Calculated properties

Formula  Space group  Functional  Remark  Formation energy per atom [eV/atom]
Ca-La-Au-Cd compound CaLaAuCd  F-43m  SCAN+rVV10  -  -0.7
Fe-Ir-Pt-Ni compound Fe₃Ir₂Pt₄Ni₃  P2/m  DFT (r2SCAN)  doubtful: it includes the strain energy of another functional's geometry  -0.2
C2H4As4  Cc  r2SCAN+D3(BJ)  -  0.1
AgCuLa₂Ca₂O₈  Amm2  DFT-PBEsol  -  -2.2
Y₄PSe₂S  P2/m  WC  -  -2.0
InCrGaF₆ (indium chromium gallium fluoride)  C2  DFT (r2SCAN)  -  -2.6
InTe₃ (indium telluride)  Cmcm  rev-vdW-DF2  -  -0.1
Zr₂VTe₄ (zirconium vanadium telluride)  P-1  DFT (r2SCAN)  -  -1.0
Ca-La-Zn compound CaLaZn  I4mm  WC  doubtful: it includes the strain energy of another functional's geometry  -0.2
Pb₃STe₂  P3m1  MACE-MPA-0 (machine-learned potential)  -  -0.3
C₂H₆N₄O₂  P2₁/c  rVV10  -  -0.4
ordered K₀.₅Rb₀.₅CdIrCl₆  C2  DFT (LDA)  doubtful: it includes the strain energy of another functional's geometry  -1.3
NaHg2GaSe3S  Cm  DFT (r2SCAN)  -  -0.6
Sr₄Ni₃P (strontium nickel phosphide)  Pmm2  hybrid DFT (HSE06)  -  -0.3
LiB  P63/mmc  MACE-MPA-0 (machine-learned potential)  -  -0.2
Ga₄Al₃N₇ (gallium aluminum nitride)  R3m  DFT-PBEsol  -  -0.7